First-principles data

crystal; theory; interfacial work of separation [J m-2]; d_min (film–substrate) [angstrom]; contact potential difference Φ(Co2MnGa) − Φ(Ag) [eV]
Co2MnGa(110) on Ag(110); r2SCAN+rVV10; 2.58; 2.58; 0.509